First-principles data

Formula	Case	Functional	Remark	Atoms-in-molecules (AIM) charge on C in the ground state [e]	Final-state Bader charge of C, including the core-hole charge [e]	Adsorbate's uptake of Bader electrons in response to core ionisation (overstates the charge transfer)
pristine monoclinic HfO$_2$($\bar{1}$11)	C atom (bonded to 2 O and C, and to O of the surface) of intact adsorbed EtCOOH, coverage = 0.76/nm2	r2SCAN on r2SCAN+rVV10 geometries	at best metastable, as a reacted form is lower; a bond of the surface opens	1.57	0.45	0.70